First-principles data

rhodium tin antimonide Rh8SnSb2 (Immm) | r2SCAN | average volume per atom 16.1 Å³/atom
strontium zinc fluoride SrZnF4 (P2_1/c) | r2SCAN | ΔE_f -3.40 eV atom⁻¹
cesium rubidium selenide CsRbSe5 (Cm) | HSE06 | theoretical lowest direct bandgap 1.72 eV | bandgap calculated with spin–orbit coupling (SOC) 1.60 eV
PdAuGa3 intermetallic (Immm) | r2SCAN | bare intraband plasma frequency ħω_p 5.89 eV | minimum Drude plasma frequency over polarization directions 4.79 eV | lowest volume plasmon energy E_p 14.50 eV | plasmonic figure of merit −ε′/ε″ at 633 nm 0.60 | absorptance averaged over the solar spectrum in the opaque limit 26 % | T_vis of a 10 nm film 17 %
VSn intermetallic (I4/mmm) | r2SCAN | smallest vanadium–vanadium separation d_min 2.62 Å | first-neighbor distance r(V–Sn) 2.82 Å
Hf2TiPd4As4 (Pm) | r2SCAN | mean Bader effective charge Q_B of Hf 1.73 e | mean Bader effective charge Q_B of Ti 1.51 e | mean Bader effective charge Q_B of Pd -0.45 e | mean Bader effective charge Q_B of As -0.79 e
NiRhCuAl intermetallic (F-43m) | r2SCAN | bare intraband plasma frequency ħω_p 4.96 eV | lowest volume plasmon energy E_p 16.57 eV | plasmonic figure of merit −ε′/ε″ at 633 nm 0.20 | absorptance averaged over the solar spectrum in the opaque limit 40 % | T_vis of a 10 nm film 25 % | average interband ε₂ between 800 and 2500 nm 30
TaAl14 (P42/mnm) | r2SCAN | per-atom electron population of the occupied Ta(5d) states 4.6 | occupied Ta 5d band centre relative to E_F -2.40 eV | per-atom electron population of the occupied Al(3p) states 2.0 | occupied Al 3p band centre relative to E_F -4.38 eV
cesium neptunium tin selenide Cs2Np2SnSe6 (C2/m) | r2SCAN+rVV10 | hole mass along the a-axis 3.1 m0 | hole mass along the b-axis 3.5 m0 | hole effective mass m_h* normal to the (001) plane 36 m0
Sr2Zn7F18 (P-1) | r2SCAN | ΔE(VB1–VB2) 0.00 eV
Ag3MnO4 (C2/c) | r2SCAN+U | electron density-of-states effective mass 1.8 m0 | effective density of states in the conduction band at 300 K 6.1e+19 cm⁻³ | energy difference from the first conduction band to the next with the same spin 0.00 eV | separation between E_c↑ and E_c↓ 0.48 eV | hole effective mass m_p* 1.5 m0 | valence-band density-of-states effective mass 2.2 m0
BaEuCd4 intermetallic (P6/mmm) | r2SCAN | average volume per atom 30.1 Å³/atom